{"compound": "Pm-3m HfRu(110) on R-3 CaSnO3(10-14)", "method": "r²SCAN+rVV10", "shortest distance across the interface [Å]": 2.08, "dipole potential step across the interface [eV]": 1.12}
{"compound": "InₓGa₁₋ₓAs (x = 0.4375)/InP heterojunction on a (001) InP substrate", "method": "HSE06 + spin-orbit coupling", "electron barrier from the first layer into the second layer [eV]": 0.303, "hole barrier from the first layer into the second layer [eV]": 0.454, "theoretical bandgap of the first layer [eV]": 0.627, "theoretical bandgap of the second layer [eV]": 1.384}
{"compound": "InSb (100) [F4̄3m]/HgCdTe₂ (001) [P4̄m2] [zincblende (100)] stack", "method": "HSE06", "remark": "not checked against measurements", "hole barrier from the film into the substrate [eV]": 0.26, "electron barrier from the substrate into the film [eV]": -0.11}
{"compound": "Sr₃P₄ (110) [Fdd2]/CrN (100) [Fm3̄m] interface", "method": "r²SCAN+rVV10", "separation work [J/m2]": 0.92, "shortest distance across the interface [Å]": 2.49, "dipole potential step across the interface [eV]": -0.70}
{"compound": "TaB₂ (101̄1) [P6/mmm]/Mg₂PN₃ (100) [Cmc2₁] interface", "method": "r²SCAN+rVV10", "remark": "this method failed a lab check: work of separation", "separation work [J/m2]": 1.07}
{"compound": "a-La₀.₇Mg₀.₃O₁.₃₅/4H-SiC interface", "method": "r²SCAN with hybrid band edges", "remark": "a learned potential made the glass", "hole tunneling barrier [eV]": 2.252}
{"compound": "PdAs₂ in contact with 6H-SiC (0001)", "method": "r²SCAN with HSE06 band edges", "remark": "this method failed its lab check", "electron barrier height [eV]": 0.66, "hole barrier height [eV]": 2.25}
{"compound": "interstitial K at the SiO₂/4H-SiC(0001) interface", "system": "1.74×10¹⁴ per cm²", "method": "HSE06", "remark": "a lone dopant may differ; an idealized interface; this method failed its lab check", "interface segregation energy relative to bulk 4H-SiC [eV]": -11.66}